Computed values

polar Pca2₁ phase of Hf₀.₅Zr₀.₅O₂ with 12.5 cat.% Gd and compensating vacancies on 3.12% of O sites, (001) epitaxial film, biaxial strain of 0%, alloy modelled by one Hf₁₄Zr₁₄Gd₄O₆₂ SQS, spatially uniform switching via a tetragonal structure
functional: HSE06 on r2SCAN+rVV10 geometries
remark: not checked against measurements; the tetragonal structure is distorted; the reversed state isn't stable
barrier to the t-phase: 26.7 meV per formula unit